Calculated properties

Calculations on a platinum interstitial defect (Pt$_{\mathrm{i}}$) in α-aluminium oxide (total magnetization (μB): 0 for q = +2, 1 for q = +1) with DD-r2SCAN (remark: such values missed their lab check) yield a relaxation energy (charge +2, from the geometry of charge +1) of 2.03 eV, a Huang Rhys factor (charge +2, from the geometry of charge +1) of 87, an effective phonon energy (charge +2, along the +2/+1 configuration coordinate) of 20 meV, a relaxation energy (charge +1, from the geometry of charge +2) of 2.10 eV, a Huang Rhys factor (charge +1, from the geometry of charge +2) of 81 and an effective phonon energy (charge +1, along the +2/+1 configuration coordinate) of 22 meV.
With HSE06-D3//r2SCAN+rVV10, we obtain for AlEt3 adsorbed on bare AlN(10-10) (molecularly adsorbed at 1.08 per nm²) (remark: not checked against measurements; partly dissociated, with a bond stretched by over 18%; counts from the monomer, though the vapour can be largely dimers; at best metastable, as a reacted form is lower in r2SCAN+rVV10) an adsorption energy (negative if bound) of -3.88 eV.
Calculations on a freestanding (001)-oriented monoclinic Hf$_{0.5}$Zr$_{0.5}$O$_2$ (P21/c) thin film with a thickness of 6 cation layers (2×1 cell with Hf and Zr in alternating planes, unpassivated surfaces, 1 Zn replacing Hf and 1 O vacancy per 53-Å² cell, dopants in the outer cation layer at the side with the lower vacuum level before doping) with PBEsol on r2SCAN+rVV10 geometries (remark: the same calculation in r2SCAN+rVV10 missed its lab check) yield a segregation energy from the film's middle (negative if favorable) of -1.819 eV per Zn.
Calculations on the reaction Ni(CH$_2$CHCH$_2$)$_2$* → Ni(CH$_2$CHCH$_2$)(CH$_2$CHCH)* + H* on Ni-terminated δ-Ni$_2$Si(100) (axes b < a < c) precovered with 2.9 N(CH$_3$)$_2$ per nm² (periodic surface cell of 1.05 square nanometres) with rev-vdW-DF2 (remark: the layer rearranges into a higher form than its reference, and a lower one may exist) yield a C-H distance in the transition state (breaking bond) of 1.93 Å, a magnitude of the transition state's imaginary frequency (rigid slab) of 494 cm-1, a net Bader charge on the adsorbate in the transition state of -0.56 e and a zero-point correction to the forward barrier of -0.15 eV.
With ωB97X-D3(BJ), we obtain for an intermediate of the gas-phase reaction Si(OCH3)3(CH2CH2CH3) + cyclo[NHSiH2NHSiH2] → Si(OCH3)2(CH2CH2CH3)(NHSiH2NHSiH2OCH3) (singlet, with both the old and the new bonds; second reactant: a molecular model of a silazane ring of two Si; surface modeled: silicon nitride) a Si-O distance (bond that the reaction forms) of 1.79 Å and a Si-O Mayer bond order (bond that the reaction forms) of 0.70.
With HISS, we obtain for interstitial H$_2$ in a-In$_2$O$_3$ (averaged over sites neighbouring voids) (remark: a learned potential made the glass; not checked against measurements) a lowest single-hop barrier (charge 0, H2 moves to another place) of 0.70 eV.
With r²SCAN, we obtain for substitutional N on the O site near the interface of SiO$_2$ on the polar faces of Al$_{0.25}$Ga$_{0.75}$N (a-SiO$_2$/Al$_{0.25}$Ga$_{0.75}$N(000$\bar{1}$) N-face, interface 2, 2.5 Å into the a-SiO$_2$, site bonded to 2 Si) (remark: one site in one model; the same calculation in HSE06 missed its lab check) a transition level above valence band of Al0.25Ga0.75N (+1/0) of 0.60 eV and a transition level above valence band of Al0.25Ga0.75N (0/-1) of 1.82 eV.
With r2SCAN + harmonic transition-state theory, we obtain for a vacant O site near the interface of SiO$_2$ on both polar faces of GaN (6.1 Å into the amorphous SiO2 from interface 1, the Ga face, (0001), of GaN against SiO2, total charge 0, reaction: Si-Si + H2 → Si-H + H-Si) (remark: one path at one site in one model; may include a change elsewhere in the stack; only H's modes are counted; no tunnelling; not checked against measurements) a kinetic isotope effect on the forward rate, hydrogen over deuterium (at 125 °C) of 1.6, a kinetic isotope effect on the forward rate, hydrogen over deuterium (at 400 °C) of 1.8, a kinetic isotope effect on the reverse rate, hydrogen over deuterium (at 125 °C) of 2.2 and a kinetic isotope effect on the reverse rate, hydrogen over deuterium (at 400 °C) of 1.8.
With transition-state theory with Eckart tunneling on ωB97M-V//ωB97X-D3(BJ), we obtain for the gas-phase ligand exchange PtH2(MeCp)(CH3) + AlH3 → PtH3(MeCp) + AlH2(CH3) (remark: not checked against measurements; part of the path wasn't followed, so the barrier may be higher) a log10 of the reaction probability per collision (100 °C, high-pressure limit) of -8.6, a log10 of the reaction probability per collision (200 °C, high-pressure limit) of -7.7, a log10 of the reaction probability per collision (300 °C, high-pressure limit) of -7.1 and a log10 of the reaction probability per collision (400 °C, high-pressure limit) of -6.7.
With HSE06, we obtain for interstitial O near the interface of amorphous HfO2 on amorphous Al2O3 (0.9 Å into the amorphous HfO2 from interface 1, bonded to 1 Hf + 1 O at charge +2, bonded to 2 Al + 1 Hf at charge -2) (remark: one site in one model; its depth differs with its charge) a net spin moment (charge state -2) of 0.00 μB, a length of the O atom's shortest bond, to Al (charge state -2) of 1.791 Å and an intrinsic atomic orbital (IAO) charge of the O atom (charge state -2) of -0.88 e.
Calculations on cleavage on the (111) plane of Nb (space group Im-3m) (cut between atomic planes 0.95 Å apart) with r²SCAN (remark: not checked against measurements; r2SCAN probably overstates the clean faces' magnetism) yield a relaxed work of separation (both faces together, in the 1×1 cell) of 5.02 J/m², a rigid work of separation (both faces together, unrelaxed) of 5.58 J/m², a peak traction (in rigid separation) of 30.1 GPa, an opening at the peak traction of 0.87 Å and a rigid work of separation per broken bond of 0.55 eV.
With r²SCAN, we obtain for SiGe (F-43m) with V replacing 1.56% of the Ge atoms (3.7×10²⁰ cm⁻³) (ordered alloy supercell, periodic charge-neutral doping, pristine r2SCAN lattice constants, SOC not included) (remark: the same calculation in HSE06 missed its lab check) a calculated change in the band gap on doping (between the host-like band edges) of 0.062 eV.
Calculations on N interstitial defect near the interface between SiO$_2$ and the underlying Si$_3$N$_4$ (within amorphous SiO$_2$, 1.2 Å off interface 1, attached to 1 N in charge state q = +3, to 3 Si in charge state q = -3) with TASK (remark: one site in one model; includes a wider rearrangement of the stack; the defect moves or rebonds away from this site; its depth differs with its charge; the same calculation in HSE06 missed its lab check) yield an effective correlation energy U (charge -1) of 2.14 eV.
Calculations on interstitial H in amorphous In-Sn-Zn oxide (In:Sn:Zn = 4:1:1) (mean over sites, Fermi level at the conduction band minimum, against ½H2) with HSE06 (relaxed in HSE06) (remark: a learned potential made the glass; not checked against measurements) yield a formation energy (charge +1) of -1.13 eV and a formation energy (charge -1, counting only the hydride at -1) of 1.52 eV.
Calculations on the reaction of adsorbed HCOOH with adsorbed F to give adsorbed HCOO and adsorbed HF on Rh(111) pre-covered with 9.9 F atoms per nm² (periodic surface cell of 1.01 square nanometres) with harmonic transition-state theory on RPBE//rev-vdW-DF2 (remark: an adsorbed state may be short-lived; only an estimate, as no saddle converged) yield a log10 of the backward rate constant in s⁻¹ (300 °C, per site at unit coverages) of 2.8.
With PBE0-D3(BJ)//ωB97X-D3(BJ), we obtain for the formation of RhH(Me-amd)Br(CO)$_2$ from Rh(Me-amd)(CO)$_2$ and HBr by gas-phase oxidative addition (Me-amd: N,N'-dimethylacetamidinate) (remark: the same calculation in ωB97M-V missed its lab check on transition metals' reaction enthalpies; the path may end in a higher isomer of the product) a reaction enthalpy at 298 K of -42.4 kJ/mol.
With ωB97M-V/C-PCM//B3LYP-D4, we obtain for Si–Si bond rupture in aqueous medium with OH⁻ as the etching species (silicon represented by the cluster SiH$_2$(SiH$_3$)–SiH$_3$) (no extra explicit H2O, [etchant] = 1 M, associative mechanism) (remark: this method missed its lab check; the change with temperature is unreliable; with so few waters the barrier may be far off) a log10 of the Eyring rate per bond in s⁻¹ (80 °C, 1 mol/L of etchant) of 8.7.
Calculations on a Zn atom (bonded to 4 O; 3.96 Å from the defect) at interstitial H (charge -1; as a hydroxyl; nearest metals Ga at 2.5 Å, Zn at 2.6 Å, Zn at 2.7 Å, Zn at 2.8 Å and Ga at 2.8 Å) in Ga-Zn-O in the amorphous phase (Ga:Zn at. ratio 1:2) with HSE06 on r2SCAN geometries (remark: such values missed their lab check; a learned potential made the glass; metals trap two of the electrons, and in HSE06 such forms are almost never as stable as charge +1) yield a quadrupole coupling C_Q of ⁶⁷Zn of 12.3 MHz.
Calculations on a Zn atom (bonded to 4 O; 3.13 Å from the defect) at an O vacancy holding one H (charge +1; as H on metal; the missing O was bonded to 1 In and 2 Zn; nearest metals Zn at 1.9 Å, Zn at 2.0 Å, In at 2.3 Å, Zn at 2.8 Å and Zn at 3.1 Å) in a-InGaZnO (In:Ga:Zn = 5:1:6) with LAK on r2SCAN geometries (remark: such values missed their lab check; a learned potential made the glass; includes a lasting rearrangement of the glass) yield a quadrupole coupling C_Q of ⁶⁷Zn of 28.8 MHz.
With LAK on r2SCAN geometries, we obtain for ZnSe:I (F-43m, N_I = 6.9×10²⁰ cm⁻³, 3.12% of Se sites) (regularly spaced neutral dopants, constrained to the pristine r2SCAN cell, no SO coupling) (remark: the same calculation in HSE06 missed its lab check) a rise of the absorption edge (undoped host with as many electrons in rigid bands) of 1.198 eV, an optical effective mass (undoped host with as many electrons in rigid bands) of 0.399 m_e and a unscreened plasma energy (undoped host with as many electrons in rigid bands) of 1.54 eV.
Calculations on the band of the symmetric C-H stretch of CH3 bonded to N (6 modes per cell) at the reacting site after the step Al-O-H* + Hf(NMe2)4 → Al-O-Hf(NMe2)3* + HNMe2 (earlier: AlMe3 monomer binds at O-H and loses Me as CH4, then H2O replaces the grafted group's Me with OH, releasing CH4 (twice)) on (101) surface of α-cristobalite SiO$_2$ with 4.9 Q³ silanols/nm² (slab model with a cell area of 1.6 nm²) with r2SCAN+rVV10 (remark: not checked against measurements; the product may have lower forms) yield an infrared intensity (per cell, field normal to the surface) of 160 km/mol.
Calculations on a short-circuited Nb(110)/wurtzite GaN(0001)/Nb(110) capacitor (8 cation planes thick, bcc Nb strained to fit the film, single domain, planes counted from the interface that the polarization points away from) with r2SCAN+rVV10 (remark: not checked against measurements; an electrode reconstructed; an interface reacted) yield an out-of-plane polar cation-anion offset in cation plane 7 of 0.67 Å and an out-of-plane polar cation-anion offset in cation plane 8 of -1.18 Å.
Calculations on an O atom (bonded to 1 In and 2 Ga; 2.97 Å from the defect) at an O vacancy with one H 2.5 Å away (charge -1; as H on metal; the missing O was bonded to 2 Ga and 1 Zn; the metals nearest to the vacant site are Ga at 1.4 Å, Zn at 1.6 Å, Ga at 2.9 Å, Ga at 3.4 Å and Zn at 3.4 Å) in a-InGaZnO (In:Ga:Zn = 2:3:1) with r²SCAN (remark: not checked against measurements; a learned potential made the glass; metals trap two of the electrons, and in HSE06 such forms are almost never as stable as charge +1; without the cell's charged background, about 0.2 eV higher per unit of positive charge; with the core hole its sign may differ) yield an initial-state O 1s binding-energy shift (relative to its element's mean in the defect-free film) of -0.61 eV and an initial-state O 1s binding-energy shift (relative to the same atom without the defect) of -0.39 eV.
With r²SCAN, we obtain for an O atom (bonded to 2 In and 1 Ga; to 3 In and 1 Ga without the defect; 1.44 Å from the defect) at interstitial H (charge -1; as a hydroxyl; nearest metals Zn at 2.3 Å, In at 2.5 Å, Zn at 2.5 Å, In at 2.7 Å and In at 3.0 Å) in a-InGaZnO (In:Ga:Zn = 3:1:1) (remark: such values missed their lab check; a learned potential made the glass; metals trap two of the electrons, and in HSE06 such forms are almost never as stable as charge +1) a quadrupole coupling C_Q of ¹⁷O of 2.70 MHz and a field-gradient asymmetry η of 0.39.
Calculations on a surface O atom (bonded to H and 3 Y; 0.2 Å above the adsorbate-free surface's top heavy atom) beside reacted EtSH (split into C2H5S (on Y) and H (on O)) on pristine bixbyite-type Y$_2$O$_3$(111) (adsorption density 0.52 nm⁻²) with r2SCAN on r2SCAN+rVV10 geometries (remark: other products may be lower) yield a Bader charge of O (ground state) of -1.43 e and a Bader charge of O (with the core hole, counting its charge) of -0.86 e.
With PBEsol on HSE06 geometries, we obtain for substitutional tantalum on the hafnium site (Ta$_{\mathrm{Hf}}$) in ferroelectric orthorhombic hafnium dioxide (charge -1, spin 1, about C1 symmetry, nucleus: Hf with 7 O at 2.05 to 2.23 Å, 3.42 Å from the atom with the most spin, mean of 2 alike) (remark: hardly checked against measurements for such a metal; the electron may be partly the host's own; the isotropic part lacks core polarization) an isotropic ¹⁷⁷Hf hyperfine coupling a of 9.39 MHz and an axial ¹⁷⁷Hf hyperfine coupling b (A∥ = a + 2b) of -0.34 MHz.
Calculations on the aqueous cleavage of the Sn-O bond of Sn(CH3)(OH)2-OSn(OH)2CH3 (a cluster model of a tin-oxo resist) by F⁻ (3 further explicit waters, etchant at 1 mol/L, a path on which the metal first binds the new group) with ωB97M-V/SMD//B3LYP-D4 (remark: this method missed its lab check; the metal has fewer neighbors than in many solids, so may react far more easily than its film; the metal may hold too few waters; ωB97M-V's barriers on metals are below measured ones; forms with a further bridge, which can be much lower, were left out) yield a gas-phase electronic part of the Gibbs energy barrier at 25 °C of 54.8 kJ/mol, a continuum solvation part of the Gibbs energy barrier at 25 °C of -16.9 kJ/mol, a zero-point part of the Gibbs energy barrier at 25 °C of -8.5 kJ/mol, a thermal enthalpy part of the Gibbs energy barrier at 25 °C of 1.4 kJ/mol and an entropic (-TΔS) part of the Gibbs energy barrier at 25 °C of -2.8 kJ/mol.
Calculations on thermal ALD ZrAl$_3$ on an Al-terminated ZrAl3-type (D0_23, tI16) ZrAl$_3$ (110) substrate, with a ZrCl$_4$ dose followed by an Al(CH$_3$)$_3$ dose (doses: 10 Pa for 2 s then 100 Pa for 10 s, with 5 s purges) with a mean-field microkinetic model on rev-vdW-DF2 (worse than guessing on published processes) (remark: this model missed its lab check; saturation is unsure, as dense layers rebuild the surface; no growth of ZrAl3, with solid ZrC favoured; that may be false, as this functional puts deposition too far uphill) yield a net Al growth per cycle (200 °C) of 0.00 atoms/nm² and a net Zr growth per cycle (200 °C) of 0.00 atoms/nm².
Calculations on C on O's site in cubic Sc2O3 (space group Ia-3) with HSE06 (remark: a charge may not be stable; the host's gap may be too narrow) yield a transition level above valence band (+2/+1) of 3.03 eV and a transition level below conduction band (+2/+1) of 2.68 eV.
Calculations on C$_2$H$_2$_ad → 2 CH_ad on Ir(100) with RPBE//rev-vdW-DF2 yield an activation barrier from the adsorbed reactant of 1.28 eV and an energy of the transition state relative to the gas-phase reactant of -1.67 eV.
With HSE06 band edges on the r2SCAN+rVV10 line-up, we obtain for a shorted capacitor of polar (Pca21) ZrO2 (001) between Mo(110) electrodes (8 cation planes thick, bcc Mo strained to fit the film, abrupt single-domain model, polarization counted from cubic fluorite, with 1/2 H added for each outermost cation at its top interface, polarized toward the top interface) (remark: this method missed its lab check) an electron barrier (interface that the polarization points away from) of 1.83 eV, an electron barrier (interface that the polarization points toward) of 1.73 eV, a hole barrier (interface that the polarization points away from) of 3.73 eV and a hole barrier (interface that the polarization points toward) of 3.83 eV.
With RPBE//rev-vdW-DF2, we obtain for the reaction H2O* → OH* + H* on Ru/Si-terminated CsCl-type RuSi(110) precovered with 13.4 O per nm² (0.97 nm² cell) (remark: the layer has a lower arrangement that the search missed; the surface itself rearranges; the layer rearranges into a higher form than its reference, and a lower one may exist; may include a further rebuilding of the surface) an energy of the transition state less that on the clean surface, both relative to the gas of -0.05 eV.